DFT results

monoclinic HfO2, Al dopant on a Hf site neighboring a F dopant on an O site | HSE06 hybrid DFT (remark: the host may rearrange around Al_Hf–F_O(+2)) | net spin moment at charge +2: 2 μB
4H-SiC (P63mc), vanadium (V, which isn't a vacancy) on Si's site next to interstitial F | HSE06 hybrid DFT | net spin moment at charge +2: 0 μB | net spin moment at charge +1: 1 μB | net spin moment at charge 0: 0 μB | net spin moment at charge -1: 1 μB | net spin moment at charge -2: 2 μB
hexagonal GaN, Cd dopant on a Ga site neighboring a Ge dopant on a Ga site | HSE06 hybrid DFT | net spin moment at charge +1: 1 μB | net spin moment at charge 0: 0 μB
HfSiO4 (I41/amd), Hf-site vacancy neighboring an O-site vacancy | HSE06 hybrid DFT (remark: the host may rearrange around v_Hf–v_O(+2)) | net spin moment at charge +2: 0 μB
HfZrO4 (Pc), Ga dopant on a Hf site neighboring a Si dopant on a Hf site, atomically ordered alloy | HSE06 hybrid DFT (remark: some electrons of Ga_Hf–Si_Hf(-3) may be the host's own) | net spin moment at charge -3: 0 μB
monoclinic ZrO2 (P21/c), Nb dopant on a Zr site neighboring an Y dopant on a Zr site | HSE06 hybrid DFT | net spin moment at charge +1: 1 μB | net spin moment at charge 0: 0 μB | net spin moment at charge -1: 1 μB | net spin moment at charge -2: 2 μB
zincblende InP, Mg dopant on an In site neighboring a Mg dopant on an In site | HSE06 hybrid DFT (remark: the host may rearrange around Mg_In–Mg_In(0)) | net spin moment at charge 0: 0 μB
beta-Ga2O3 (C2/m), Ca dopant on a Ga site | HSE06 hybrid DFT | net spin moment at charge +1: 2 μB | net spin moment at charge 0: 1 μB | net spin moment at charge -1: 0 μB
Si-I, C on a lattice site neighboring the Ni interstitial | HSE06 hybrid DFT | net spin moment at charge 0: 0 μB
C (Fd-3m), lattice vacancy neighboring a lattice vacancy | HSE06 hybrid DFT (remark: another spin is within 0.1 eV) | net spin moment at charge 0: 2 μB | net spin moment at charge -1: 1 μB
w-AlN, C dopant on a N site neighboring a Hf dopant on an Al site | HSE06 hybrid DFT | net spin moment at charge +3: 1 μB | net spin moment at charge +1: 1 μB | net spin moment at charge 0: 0 μB | net spin moment at charge -1: 1 μB
2H-MoS2, Ti dopant on a Mo site neighboring a Mo-site vacancy | HSE06 hybrid DFT | net spin moment at charge -1: 1 μB
rutile SnO2, Ga dopant on a Sn site neighboring a Nb dopant on a Sn site | HSE06 hybrid DFT | net spin moment at charge +1: 1 μB | net spin moment at charge 0: 0 μB
zinc-blende GaAs (F-43m), interstitial Li | HSE06 hybrid DFT | net spin moment at charge +1: 0 μB
alpha-Al2O3 (R-3c), vacancy of Al next to interstitial H | HSE06 hybrid DFT (remark: the host may rearrange around v_Al–H_i(+2)) | net spin moment at charge +2: 2 μB
hexagonal La2O3 (P-3m1), Al dopant on a La site | HSE06 hybrid DFT | net spin moment at charge +1: 1 μB | net spin moment at charge 0: 0 μB | net spin moment at charge -1: 1 μB